At the RPBE//r2SCAN+rVV10 level, the reaction N-H* + InCp → N-In* + CpH (first ligand exchange) on β-Si<sub>3</sub>N<sub>4</sub>(0001) with NH<sub>2</sub> at 6.0 × 10¹⁴ cm⁻² and NH at 6.0 × 10¹⁴ cm⁻² (1.50 nm² cell) (remark: r2SCAN+rVV10 missed its lab check on barriers) shows an activation barrier (from the adsorbed state) of 1.48 eV, a transition-state energy (relative to the separated reactants) of 1.72 eV, a reverse barrier (from the adsorbed products) of 0.45 eV and an overall barrier (largest rise from any state to a later one, desorption included) of 1.72 eV. At the HSE06 on r2SCAN geometries level, the recoil ejection of O from the surface of fluorinated bixbyite-phase In<sub>2</sub>O<sub>3</sub> (111) surface with 3.4 bridging F per nm² (kick 50° from the outward normal at a random open azimuth to the O atom, which has 3 O-In bonds to the surface and lies 0.63 Å below the highest atom, 1.78 nm² cell at 0 K) (remark: not checked against measurements) shows a frozen-atom removal energy (to take neutral O far away with every atom frozen) of 6.05 eV.